Computed values

We ran PBEsol on r2SCAN geometries on vacancy-assisted Be migration in cubic RuSi [Pm-3m] (substituting for Ru, as a complex with a vacant Ru site) (remark: not checked against measurements) and found that its solute–vacancy binding energy (positive = attractive) is 0.11 eV.

We ran DFT-HSE06 on the N_B-B_N complex in hexagonal BN (at the measured lattice, charge -1, spin 1/2, about C1 symmetry, nucleus: B with 3 N at 1.44 to 1.48 Å, 4.03 Å from the atom with the most spin) (remark: this charge is never the stable one) and found that its e²qQ/h for ¹¹B is 3.27 MHz, its ηQ is 0.19, its Voronoi spin population of the atom is 0.049 electrons, its site-projected net spin of s character (PAW sphere) is 0.002 electrons and its p-orbital spin population in the atom's PAW sphere is 0.029 electrons.

When Si_Hf + H near the interface of amorphous HfO2 on amorphous InGaZnO4 (2.6 Å from interface 1 on the amorphous HfO2 side) is calculated with DFT-r2SCAN (remark: one site in one model; this method missed its lab check), the d(O-H), q = +3 is 0.979 Å, the harmonic O-H stretch wavenumber, charge state +3 is 3492 cm⁻¹, the anharmonic O-H stretch LVM frequency, charge state +3 is 3262 cm⁻¹, the harmonic ν(O-D) at q = +3 is 2542 cm⁻¹ and the anharmonically corrected O-D stretch wavenumber for charge state +3 is 2420 cm⁻¹.

When Fd-3m diamond doped to a level of 5.5×10²¹/cm³ by replacing 3.12% of its C with Sb (neutral dopants on a regular lattice, r2SCAN cell of the dopant-free crystal, SOC off) is calculated with HSE06 on r2SCAN geometries (remark: not checked against measurements), the energy of the lowest VBM-derived level in the doped crystal relative to the undoped VBM is -2.014 eV, the spectral weight of the lowest VBM-derived level is 12 %, the shift caused by doping in the second lowest of the levels split from the top of the valence band is 0.270 eV and the spectral weight carried by the second-lowest component of the split valence band maximum is 81 %.

When gaseous In(acac)3 (name: tris(acetylacetonato)indium) is calculated with G0W0@ωB97X-D3(BJ)//ωB97X-D3(BJ) (remark: not checked against measurements), the binding energy of occupied level 14 counted down from the HOMO, degenerate levels counted once is 14.9 eV, the binding energy of occupied level 15 counted down from the HOMO, degenerate levels counted once is 15.6 eV, the binding energy of occupied level 16 counted down from the HOMO, degenerate levels counted once is 15.9 eV, the binding energy of occupied level 17 counted down from the HOMO, degenerate levels counted once is 16.5 eV, the binding energy of occupied level 18 counted down from the HOMO, degenerate levels counted once is 17.2 eV and the binding energy of occupied level 19 counted down from the HOMO, degenerate levels counted once is 18.3 eV.

We ran r2SCAN+rVV10//rev-vdW-DF2 on the reaction Rh(cod)(Cp)* + O* → Rh(cod)* + cyclo[CH(O)CHCHCHCH]* on Rh(100) (cod: 1,5-cyclooctadiene) (remark: the same calculation in rev-vdW-DF2 missed its lab check; the path may rise further; the barrier may be too low, as DFT didn't follow the whole path; only an estimate, as no saddle converged) and found that its transition-state energy relative to the separately adsorbed reactants is 0.60 eV.

When a (6-1-50)-oriented hexagonal Co surface [P63/mmc] (miscut from (10-10), no reconstruction, short first interlayer spacing on the terrace, second-lowest-energy step-edge termination (PBEsol), minimum coordination number 5 at Co) is calculated with RPBE on rescaled PBEsol geometries (remark: not checked against measurements), the work function φ is 4.29 eV. Experimentally, Co (hcp, P63/mmc) has a work function of 5 eV.

When an In atom (bonded to 5 O at 2.06 to 2.23 Å) in non-crystalline In–Ga–Zn oxide with [In]:[Ga]:[Zn] = 5:1:6 (defect-free, melt-quenched sample 7) is calculated with LAK on r2SCAN geometries (remark: such values missed their lab check, which had only other elements; a learned potential made the glass), the ¹¹⁵In C_Q is -143 MHz.

When the reaction SiH2Cl2* → SiH2Cl* + Cl* on Si-terminated NiSi2(111) precovered with 8.7 Cl per nm² (1.15 nm² cell) is calculated with optB88-vdW//rev-vdW-DF2 (remark: not checked against measurements; the surface itself rearranges; the layer rearranges into a higher form than its reference, and a lower one may exist), the energy of reaction with all species adsorbed separately is 1.73 eV.

When the band of the rock of CH3 bonded to Si (mixed with the antisymmetric Si-C stretch of CH3 bonded to Si; the 3rd highest in wavenumber of 3 such; 2 modes per cell) at the reacting site after the step Si-H* + SiMe3Cl → Si-SiMe3* + HCl on Si(100)-(2×1), with one H on each dimer atom (1.2 nm² cell) is calculated with DFT-PBEsol (remark: the product may have lower forms), the harmonic vibrational frequency (intensity-weighted average) is 664 cm⁻¹.

We ran LDA on r2SCAN+rVV10 geometries on a shorted capacitor of polar (Pca21) ZrO2 (001) between Mo(110) electrodes (10 cation planes thick, bcc Mo strained to fit the film, abrupt single-domain model, polarization counted from cubic fluorite) (remark: not checked against measurements) and found that its through-thickness electric field in the film (positive along P, negative against it) is -0.1 MV/cm.

We ran HSE06 on r2SCAN geometries on an Au atom inserted into amorphous Si3N4 (charge 0 e, most stable site in each amorphous cell, cell-averaged) (remark: not checked against measurements; a learned potential made the glass; the guest binds to a flaw of the glass in some cells) and found that its solution energy relative to a free Au atom is -0.37 eV.

We ran optB88-vdW//rev-vdW-DF2 on the conversion of adsorbed N2H4 to adsorbed NH2NH plus adsorbed hydrogen on Ru(0001) covered beforehand by 1.3 DMBD per nm² (1.59 nm² cell, dmbd: 2,3-dimethylbutadiene) (remark: not checked against measurements) and found that its energy of reaction with all species adsorbed separately is -0.55 eV.

We ran DD-PBE0 on HSE06 geometries on the Si_Zr-Si_Zr complex in monoclinic ZrO2 [P21/c] (charge +1, spin 1/2, about C1 symmetry, nucleus: O with 1 O at 2.13 Å and 3 Zr at 2.16 to 2.21 Å, with the most spin) and found that its ¹⁷O Fermi contact term is -73.8 MHz, its anisotropic part b of the ¹⁷O hyperfine interaction (A∥ = a_iso + 2b) is -93.9 MHz, its ¹⁷O CQ is -8.47 MHz and its Voronoi spin population of the atom is 0.585 electrons.

When La on Al's site next to Si on Al's site in α-Al2O3 [R-3c] (in its lowest form at each charge) is calculated with DFT-HSE06 (remark: the pair may not be bound; the supercell may bias an open shell's anisotropy; not checked against measurements), the variation in defect formation energy with Fermi level at the top of the valence band, charge state +2, isotropic volume change of -1.5% is 385 meV, the variation in defect formation energy with Fermi level at the top of the valence band, charge state +2, isotropic volume change of +1.5% is -378 meV, the formation energy at -2% (001) biaxial strain relative to the unstrained crystal, charge state +2, Fermi level at the valence band maximum is 1109 meV, the formation energy at +2% (001) biaxial strain relative to the unstrained crystal, charge state +2, Fermi level at the valence band maximum is -621 meV, the strain-induced shift in formation energy for the lowest-energy defect orientation, uniaxial stress along [100], -1% strain, q = +2, EF = E_VBM is 167 meV and the strain-induced shift in formation energy for the lowest-energy defect orientation, uniaxial stress along [100], +1% strain, q = +2, EF = E_VBM is -144 meV.

We ran r2SCAN molecular dynamics on one impact of a neutral 25 eV H atom on structurally reorganized variant of NH2- and NH-bearing amorphous Si3N4 (normally incident, aimed 1.12 Å from N at depth 4.2 Å and 0.41 Å from Si at depth 5.2 Å, substrate temperature 0 K, depths relative to the highest substrate atom, negative above it) (remark: one trajectory, not a mean; a learned potential made the glass) and found that its projectile nearest-neighbour distance after 5.6 fs is 1.73 Å, its projectile nearest-neighbour distance after 6.5 fs is 1.32 Å, its projectile nearest-neighbour distance after 8.5 fs is 0.78 Å, its projectile nearest-neighbour distance after 13.1 fs is 0.86 Å, its projectile nearest-neighbour distance after 20 fs is 1.53 Å and its projectile nearest-neighbour distance after 26.2 fs is 1.14 Å.

We ran B3LYP-D4/C-PCM on the first intermediate in the aqueous cleavage of the Si-N bond of SiF3-N(SiH3)2 (a cluster model of silicon nitride) by acetic acid (3 further explicit waters, etchant at 1 mol/L, associative path; at this point: adduct) and found that its Si–N distance to the leaving group is 1.728 Å, its new-bond length d(Si–O) is 1.719 Å and its angle subtended at the central atom by the added group and the leaving group is 122 °.

When Ru at the coherent interface of Ir(111) with Ru(0001) (Ir-site substitution 1.1 Å from the interfacial plane, one impurity atom per 0.77 nm², supercell of 1:1 surface unit cells, 0° in-plane rotation, 0.5% and 0.5% strain applied to Ru) is calculated with DFT-r2SCAN (remark: not checked against measurements; an idealized interface, with no sites tried inside the Ru), the E_seg relative to a substitutional site in bulk Ir (negative if bound) is 0.15 eV.

When Mg on Si's site next to Sc on Si's site in 4H-SiC [P63mc] (in its lowest form at each charge) is calculated with DFT-HSE06 (remark: the spin is unsure; not checked against measurements), the V_rel (q = +1, EF = VBM) is 16.8 Å^3, the relaxation volume in charge state +1 with the Fermi level at the conduction band minimum is 17.2 Å^3, the strain derivative of the defect formation energy, dE_f/dε, for biaxial tension in the (001) plane, q = +1, EF at the VBM is -544 meV/%, the strain sensitivity of the defect formation energy under [100] uniaxial tensile stress, signed minimum over orientations (q = +1, Fermi level at VBM) is -218 meV/% and the strain coefficient of the formation energy (tension positive) for uniaxial loading along [100] with free lateral relaxation, most positive over orientations, charge +1, Fermi level at EV is -214 meV/%.

We ran r2SCAN-D4//ωB97X-D3(BJ) on the gas-phase protolysis Cu(acac)2 + (CH3)2NNH2 → Cu(CH3N(CH3)NH)(acac) + Hacac (Hacac: acetylacetone (enol), acac: acetylacetonate) (remark: the same calculation in ωB97M-V missed its lab check on activation energies; the saddle lies below the separated products) and found that its activation enthalpy at 298 K relative to the separated reactants on the doublet surface is 27.7 kJ mol⁻¹.

We ran HSE06-D3(BJ) on r2SCAN+rVV10 geometries on one Cl atom on unsupported defective graphene (single C vacancy) (remark: r2SCAN+rVV10 missed the one such barrier measured; partly strain, at r2SCAN+rVV10's lattice constant) and found that its TS energy for passing through the layer relative to the pristine-layer adatom is 1.64 eV.

We ran LAK on r2SCAN geometries on an O atom (bonded to 1 Ga and 3 Zn; 3.11 Å from the defect) at an O vacancy holding one H (charge +1; as H on metal; the missing O was bonded to 1 Ga and 3 Zn; nearest metals Zn at 1.7 Å, Zn at 2.3 Å, Zn at 2.5 Å, Zn at 2.6 Å and Ga at 3.3 Å) in amorphous Ga-Zn oxide (Ga:Zn = 1:2) (remark: such values missed their lab check; a learned potential made the glass; includes a lasting rearrangement of the glass) and found that its NQCC C_Q for ¹⁷O is 2.99 MHz.

When N_i in tetragonal WSi2 [I4/mmm] (most favorable position, N surrounded by 2 Si and 2 W atoms, with respect to N in gaseous N2) is calculated with PBEsol on rescaled r2SCAN geometries (remark: not checked against measurements), the heat of solution without zero-point correction is 2.71 eV and the solution energy including r2SCAN zero-point energy is 2.76 eV.

We ran DFT-PBEsol on the band of the bend of OH bonded to two Hf (the highest in wavenumber of 4 such; one mode per cell) at the reacting site after the step O-H* + Si(nPr)Cl3 → O-Si(nPr)Cl2* + HCl on hydroxylated monoclinic HfO2(-111) with terminal and bridging OH densities of 2.3 and 2.3 nm⁻² respectively (cell area 1.3 nm²) (remark: not checked against measurements; the product may have lower forms) and found that its absolute IR intensity A per cell (E-field perpendicular to the surface) is 1.1 km/mol.